Q: What does r2SCAN with HSE06 band edges give for nitrogen replacing oxygen in rhombohedral yttrium oxyfluoride (remark: an unsure finite-size correction; the host's gap may be too narrow; this method missed its lab check)?
A: The transition level above valence band (+4/+2) is 1.50 eV and the transition level below conduction band (+4/+2) is 5.14 eV.

Q: What does r2SCAN+rVV10 give for the reaction Sc(PEt3)* + PEt3(g) → Sc(PEt3)2* at a top Sc atom (originally bonded to 5 F) on ScF3(100) at its fivefold site (1.62 nm² cell) (remark: not checked against measurements; a state may be metastable; includes a rearrangement of the surface)?
A: The reaction energy of the ligand's uptake is 0.29 eV.

Task: estimate the ωB97M-V//ωB97X-D3(BJ) result for the product complex of the gas-phase protolysis Ni(EtCp)2 + HI → Ni(EtCp)I + EtCpH (triplet; EtCpH: 1-ethylcyclopentadiene) (remark: not checked against measurements).
Answer: enthalpy at 298 K relative to the separated reactants -56.5 kJ/mol

Q: What does ωB97M-V//ωB97X-D3(BJ) give for the gas-phase protolysis Ti(CH3)2Cp2 + HI → Ti(CH3)2CpI + CpH (remark: this method missed its lab check on transition metals' reaction enthalpies)?
A: The reaction enthalpy at 298 K is -8.8 kJ/mol, the Gibbs energy of reaction at 100 °C and 1 bar is -30.8 kJ/mol, the Gibbs energy of reaction at 200 °C and 1 bar is -36.4 kJ/mol, the Gibbs energy of reaction at 300 °C and 1 bar is -41.9 kJ/mol and the Gibbs energy of reaction at 400 °C and 1 bar is -47.3 kJ/mol.

Q: What does PBE0-D3(BJ) on r2SCAN+rVV10 geometries give for the reaction Y-O + HCl → Y-Cl + H-O of one molecule with one Y-O bond in amorphous Y2O3 (at one 2.16 Å bond picked as typical, with the attacked Y bonded to 5 O, and the leaving O to 4 Y at angles of 103°, 116° and 137° to the bond) (remark: the same calculation in r2SCAN+rVV10 missed its lab check on reaction energies; a learned potential made the glass; other bonds change too; the search is unsure in glasses with a metal; the molecule falls apart with no barrier; the attacked bond doesn't fully break; includes a lasting rearrangement of the glass)?
A: The reaction energy (from the free gas and the empty glass, negative if favourable) is -0.54 eV.

Q: What does RPBE//r2SCAN+rVV10 give for the reaction N-SiH2Cl* + H → N-SiH2* + HCl (ligand's removal by a hydrogen atom; following N-H* + SiH2Cl2 → N-SiH2Cl* + HCl; the grafted Si is bonded to one NH of the surface) on β-Si₃N₄(0001) surface with 6.0 NH₂/nm² and 6.0 NH/nm² (cell cross-section 1.50 nm² parallel to the surface) (remark: not checked against measurements)?
A: The adsorption energy before reaction (negative if bound) is 0.11 eV, the reaction energy (from the separated reactants to the separated products) is 0.06 eV, the reaction energy (from the separated reactants to the adsorbed products, before desorption) is 0.11 eV and the desorption energy of the gaseous product is -0.04 eV.

Q: What does PBEsol on r2SCAN geometries give for rhodium diffusion via vacancies in titanium diboride (TiB₂) (space group P6/mmm, #191) (at a Ti lattice site with a paired Ti vacancy, rich limits bounded by the pure elements or by spontaneously forming vacancies, no competing compounds included) (remark: the same calculation in r2SCAN missed its lab check; may not be converged with the cell's size; diffusion in real samples may be far faster)?
A: The activation energy of diffusion with equilibrium vacancies (Ti-rich) is 10.54 eV and the activation energy of diffusion with equilibrium vacancies (B-rich) is 7.15 eV.

Q: What does GGA-PBEsol give for the band of the Si-O stretch of OH bonded to Hf and Si (one mode per cell) at the reacting site after the step O-HfBr3* + NH3 → O-HfBr2(NH2)* + HBr (earlier: HfBr4 binds at O-H and loses Br as HBr) on (101) surface of α-cristobalite SiO₂ with 4.9 Q³ silanols/nm² (cell covering 1.6 square nanometres) (remark: not checked against measurements; another conformer than in r2SCAN+rVV10; the product may have lower forms; rough, from few k-points)?
A: The infrared intensity (per cell, summed over both in-plane directions) is 200 km/mol.

Q: What does HSE06 + one-dimensional multiphonon theory give for zinc replacing tin in cassiterite (stannic oxide) (spin magnetic moments of 2 and 1 μB in charge states 0 and -1, respectively) (remark: the same atoms are lower as another defect; the carrier changes its orbital on the way; from an extrapolated curve; near or past the s-wave limit, so it only shows fast capture; such values missed their lab check badly, and real capture can be far faster)?
A: The direct multiphonon capture cross-section at 300 K (hole capture at charge -1) is 2.7e-13 cm², the direct multiphonon capture cross-section at 150 K (hole capture at charge -1) is 6.3e-13 cm², the direct multiphonon capture cross-section at 450 K (hole capture at charge -1) is 1.6e-13 cm², the direct multiphonon capture coefficient at 300 K (hole capture at charge -1) is 2.7e-06 cm³/s and the activation energy of the capture cross-section near 300 K (hole capture at charge -1) is -0.03 eV.

Q: What does ωB97M-V//ωB97X-D3(BJ) give for the product complex of the gas-phase ligand exchange W(CH3)6 + AlH3 → WH(CH3)5 + AlH2(CH3) (singlet) (remark: not checked against measurements)?
A: The enthalpy at 298 K relative to the separated reactants is -179.7 kJ/mol.

Q: What does HISS give for nitrogen replacing oxygen in hexagonal lanthana (space group P3̄m1, #164) (μ_tot(q = +7) = 0 μB, μ_tot(q = +6) = 1 μB, q = +6 in a metastable atomic configuration) (remark: it has rearranged away from the named sites; one charge is never the lowest (negative U); an unsure charge correction; the host also self-traps holes; such values missed their lab check)?
A: The vertical emission energy if radiative (hole capture at charge +6) is 3.02 eV and the vertical photoionization energy (hole release from charge +7) is 5.50 eV.

Q: What does r2SCAN-D4//ωB97X-D3(BJ) give for the reactant complex of the gas-phase ligand exchange Hf(N(CH3)2)4 + Al(CH3)2Cl → Hf(N(CH3)2)3Cl + Al(N(CH3)2)(CH3)2 (total electron spin 0) (remark: not checked against measurements)?
A: The enthalpy at 298 K relative to the separated reactants is -127.7 kJ/mol.

Task: estimate the TASK on r2SCAN geometries result for Zn2SnO4 (P4122) with Cl on 3.12% of the O sites (1.5×10²¹ cm⁻³) (periodic array of neutral dopants, site beside 3 Zn and 1 Sn, at the undoped r2SCAN lattice, site symmetry 1, no spin-orbit coupling) (remark: not checked against measurements).
Answer: shift of the valence band edge on doping (aligned at the host's cores) -0.063 eV, spectral weight kept by the valence band edge 94 %, share of the valence band edge on Cl 0.5 %, shift of the conduction band edge on doping (aligned at the host's cores) -0.070 eV, spectral weight kept by the conduction band edge 98 % and share of the conduction band edge on Cl 1.6 %

Task: estimate the r²SCAN result for Ce-doped tetragonal Hf₀.₅Zr₀.₅O₂ (P42/nmc) with 12.5% of the cation sites substituted (-2% biaxial strain relative to the polar phase's (111) plane, lowest-energy orientation for this phase, one Hf₁₄Zr₁₄Ce₄O₆₄ SQS cell) (remark: the same calculation in r2SCAN+rVV10 missed its lab check; the tetragonal cell is distorted, and is tetragonal only on average).
Answer: energy relative to the polar Pca21 film 9.2 meV per formula unit

Task: estimate the HSE result for a Si dangling bond (three O back bonds) near the SiO₂/Si(001) interface (model 2) (2.6 Å into the amorphous SiO2 from interface 1, total charge 0, reaction: Si• + HF → Si-F + H) (remark: one path at one site in one model; may include a change elsewhere in the stack; not checked against measurements).
Answer: reaction energy from separated reactants to separated products -1.02 eV

Q: What does r2SCAN with semicore states give for an O atom (bonded to 4 In at 2.12 to 2.38 Å) (the lower in coupling of 2 such) in non-crystalline In-Zn oxide of metal composition In:Zn = 5:1 (quenched structure 7, no defects) (remark: such values missed their lab check; a learned potential made the glass)?
A: The quadrupole coupling C_Q of ¹⁷O is -2.56 MHz.